{"compound": "polar orthorhombic (Pca21) HfO2 with Ba on 6.25% of the cation sites and Ta on 12.5% of the cation sites", "system": "stress-free, one quasi-random Hf26Ta4Ba2O64 cell", "method": "r2SCAN+rVV10", "mean Ta charge state from Bader partitioning, positive for electron loss [e]": 3.03, "mean Hf charge state from Bader partitioning, positive for electron loss [e]": 2.73, "mean Ba charge state from Bader partitioning, positive for electron loss [e]": 1.53, "mean O charge state from Bader partitioning, positive for electron loss [e]": -1.34}